DFT results

[TASK on r2SCAN+rVV10 geometries] short-circuited Ru(0001)/Hf0.5Zr0.5O2(111)/Ru(0001) capacitor with a polar Pca2_1 film, hcp ruthenium strained onto a cation-ordered film of 6 cation planes, sharp-interface monodomain model, P relative to the cubic CaF₂-type structure, 1/2 nitrogen atom inserted per terminal cation at the upper interface, polarized from top to bottom (remark: not checked against measurements): change in electron barrier height at the top interface relative to the stoichiometric interface = 0.34 eV